Formula & Symmetry & Case & Method & Remark & Result \\
\hline
monoclinic C$_{6}$O$_{10}$N$_{10}$F$_{2}$ & P2$_{1}$/c & neutral V$_\text{F}$, F-rich & r2SCAN+rVV10 & - & formation energy of the unrelaxed defect 4.25 eV; total moment difference (final − initial) 1 μ_B \\
Sr7Ru4O19 & C2/m & (010) surface, ending in half a plane of O over Sr7Ru4O7, 12 O and Sr7Ru4O7 & r2SCAN meta-GGA & - & work function φ 5.3 eV \\
tetragonal Cu$_{2}$BiLaO$_{2}$Se$_{2}$ & P4mm & V$_\text{Se}$, site 1a at 0 0 0.48, in the growth that favours it most & r2SCAN with HSE06 band edges & further charges may be stable & formation energy (E$_{F}$ = E$_{g}$/2) 1.66 eV \\
HgCdTe2 & P-4m2 & Li on Hg's site, in the growth that favours it most & r2SCAN+rVV10 with HSE06 band edges & - & formation energy (E$_{F}$ = E$_{g}$/2) 0.30 eV \\
zincblende CdTe & - & Se$_\text{Te}$, in the growth that favours it most & r2SCAN+rVV10 with HSE06 band edges & - & formation energy (charge 0, Fermi level at VBM) 0.09 eV \\
orthorhombic gadolinium aluminum oxide GdAlO$_{3}$ & Imma & (110) facet, top layer half a plane of GdO, then O, from the bulk band edges & HSE06 hybrid DFT & - & VBM depth below vacuum 7.2 eV \\
BiPdTe & P213 & (110) surface, ending in half a plane of Te over BiPd2Te & r2SCAN+rVV10 & - & work function φ 4.9 eV \\
La3Pt2Si2N3 & I4/mmm & (112) surface, ending in Si over LaN & r2SCAN meta-GGA & - & work function φ 3.0 eV \\
rhombohedral Li-Pb compound Li$_{8}$Pb$_{3}$ & R$\bar{3}$m & Li/Pb site exchange, charge: 0 & r2SCAN meta-GGA & - & close anti-site pair energy 0.97 eV \\
monoclinic wolframite NbScO$_{4}$ & - & (011) facet, top layer O, then Sc, from the bulk band edges & r2SCAN meta-GGA & - & electron affinity χ 2.3 eV \\
wurtzite ZnO & P63mc & Al on Zn's site next to a vacancy of Zn & PBE0 & - & (+1/0) defect level above the top of the valence band 0.76 eV; (0/-1) defect level above the top of the valence band 1.14 eV \\
cubic Sc$_{2}$O$_{3}$ & Ia$\bar{3}$ & (Al$_\text{Sc}$–V$_\text{Sc}$) defect complex & r2SCAN meta-GGA & - & (0/-3) defect level above the top of the valence band 1.16 eV \\
rutile SnO$_{2}$ & - & (V$_\text{Sn}$–H$_\text{i}$) defect complex & PBE0 & v_Sn–H_i(+1) can rearrange into a lower defect; the host may rearrange around v_Sn–H_i(+1); v_Sn–H_i can rearrange into a lower defect; v_Sn(0) can rearrange into a lower defect; the host may rearrange around v_Sn(0); v_Sn can rearrange into a lower defect & complex binding energy (V$_\text{Sn}^{0}$ + H$_\text{i}^{+1}$ ⇌ (V$_\text{Sn}$-H$_\text{i}$)$^{+1}$, isolated defects minus complex) 1.77 eV \\
HgZn3Se4 & Pmn21 & (110) surface, ending in HgSe over ZnSe & r2SCAN+rVV10 & - & mean of the two principal surface stresses (tension positive) 0.1 N/m \\
high-BaSi$_{2}$O$_{5}$ & - & (001) facet, top layer half a plane of Ba, then O, from the bulk band edges & r2SCAN meta-GGA & - & VBM depth below vacuum 5.2 eV \\
orthorhombic SrMnO$_{4}$B & Pnma & (100) facet, top layer O, then B & r2SCAN+U & - & m$_{loc}$ of the uppermost Mn sites 3.23 μ_B \\
tetragonal lead telluride PbTe$_{3}$ & P4/nmm & (100) facet, top layer PbTe$_{3}$, then PbTe$_{3}$ & r2SCAN+rVV10 & - & displacement of surface lead atoms away from the middle of the slab 0.03 Å \\
Rb2NaAl6F21 & C2 & Rb on Na's site & r2SCAN with HSE06 band edges & By its imaginary polar vibration the perfect crystal would distort at 0 K, and these numbers are for the undistorted form & 0–0 transition energy for electron capture starting from charge state +1 7.41 eV; structural relaxation energy after a defect of charge +1 captures an electron 2.65 eV; average phonon energy ⟨ħω⟩ for electron trapping at a defect of charge +1 64 meV; lower limit of the Huang-Rhys parameter for electron capture at q = +1 41.5; classical barrier for electron capture by multiphonon emission at a center of charge +1 2.14 eV; emission peak energy for radiative electron capture in charge state +1 4.76 eV \\
Al$_{2}$ZnO$_{4}$ spinel & Fd$\bar{3}$m & H$_\text{i}$ & r2SCAN with HSE06 band edges & - & PL FWHM (300 K, hole capture, initial charge -1) 0.70 eV \\
monoclinic HfO$_{2}$ & P2$_{1}$/c & (001) facet, top layer O, then O and Hf & r2SCAN meta-GGA & - & surface formation energy 1.8 J/m^2 \\
hexagonal tungsten molybdenum sulfide W$_{3}$MoS$_{8}$ & P$\bar{6}$m2 & (0001) facet, top layer S, then W, S, S and Mo, from the bulk band edges & HSE06 hybrid DFT & - & VBM depth below vacuum 5.5 eV \\
filled skutterudite Fe$_{4}$YP$_{12}$ & - & neutral V$_\text{Fe}$, Fe-rich & r2SCAN meta-GGA & - & formation energy of the unrelaxed defect 3.58 eV; total moment difference (final − initial) 0.0 μ_B \\
Ba3P2Se8 & P21/c & Na on Ba's site, site 4e at 0.42 0.52 0.33 & r2SCAN+rVV10 with HSE06 band edges & - & (0/-1) defect level above the top of the valence band 0.36 eV; (0/-1) defect level below the bottom of the conduction band 1.67 eV \\
orthorhombic CdSiAsP & I2$_{1}$2$_{1}$2$_{1}$ & As$_\text{P}$, in the growth that favours it most & r2SCAN with HSE06 band edges & - & formation energy (charge +2, Fermi level at VBM) 0.68 eV; formation energy (charge 0, Fermi level at VBM) 0.03 eV \\